* the intermediate in the aqueous cleavage of the Si-H bond of SiH-H on an edge of a ten-atom cage cut from silicon and capped with H, as on a (100) face (a cluster model of silicon) by F⁻, 3 further explicit waters, etchant at 1 mol/L, associative path; at this point: adduct: B3LYP-D4/C-PCM interatomic distance r(Si-H) for the bond to the departing group 1.489 angstrom, d(Si–F) of the new bond 1.991 angstrom, angle of the new bond relative to the bond to the leaving group 84 °
* gas-phase reaction Ti(NHMe)(NMe2)3 → TiH(NMe2)3 + HN=CH2: transition-state theory on ωB97M(2)//PBE0-D3(BJ) (remark: not checked against measurements) decadic logarithm of k∞ in s⁻¹ at a temperature of 200 °C -10.3, decadic logarithm of k∞ in s⁻¹ at a temperature of 300 °C -6.2, decadic logarithm of k∞ in s⁻¹ at a temperature of 400 °C -3.4